DFT (r2SCAN) gives a (1 1 0) slab of B3CoV (space group No. 63) (top layer V, then Co) a perpendicular relaxation of the outermost vanadium atoms away from the slab's central plane of -0.17 angstrom.
DFT (r2SCAN) predicts that a statistically disordered mixed crystal of B0.031Al0.969As (space group No. 216) has a mean nearest-neighbour Al–As distance of 2.46 angstrom and a mean nearest-neighbour B–As distance of 2.17 angstrom.
r2SCAN with HSE06 band edges predicts that a native Cu interstitial (Cu_i) in CaCuP (space group No. 194) (growth conditions giving the lowest defect formation energy) has a defect formation energy of the +1 charge state for EF at the valence band edge of 2.61 eV and a defect formation energy of the 0 charge state for EF at the valence band edge of 2.98 eV.
DD-RSH-CAM predicts that F on S's site in Mg4Se3S (space group Pmn21) has a (+/0) defect level above the top of the valence band of 3.64 eV, a (+/0) defect level below the bottom of the conduction band of 1.18 eV, a (0/−) defect level above the top of the valence band of 3.94 eV and a (0/−) defect level below the bottom of the conduction band of 0.87 eV.
r2SCAN+rVV10 with HSE06 band edges predicts that a Te-site vacancy (V_Te) in Sb2SnTe4 (space group No. 166) (6c site (0, 0, 0.13), most favorable growth conditions for this defect) (remark: further charges may be stable) has a formation energy with the Fermi level at midgap of 1.67 eV.
hybrid DFT (HSE06) predicts that an Al–Sr defect pair (Al_Zr–Sr_Hf) in HfZrO4 (hafnium zirconate) (space group No. 7) (ordered arrangement of the alloy atoms) (remark: the host may rearrange around Al_Zr–Sr_Hf(0); the host may rearrange around Al_Zr–Sr_Hf(-1)) has a (0/−) defect level above the top of the valence band of 1.27 eV and a (0/−) defect level below the bottom of the conduction band of 4.31 eV.
DFT (r2SCAN) predicts that a (1 1 0) slab of Heusler Au2InZr (space group No. 225) (top layer Au2InZr, then Au2InZr) has a direction-averaged surface stress (tensile positive) of 2.8 N/m.
r2SCAN+U gives the (001) surface of Co3AsO8 (space group C2/m) (ending in half a plane of As over 3 O) an E_surf of 1.19 J m⁻².